Computed values

compound, symmetry, system, functional, result
Ga₂ZnGeN₄, I4̄2m, -, G0W0@r2SCAN (with r2SCAN's spin-orbit coupling added), "calculated direct bandgap Eg,dir (G0W0 with SOC) 3.23 eV; calculated energy of the minimum direct gap above Eg in G₀W₀ with SO coupling 0.00 eV"
SbO(AsO4), P212121, (001) surface, DFT-r2SCAN, ionization potential 8.6 eV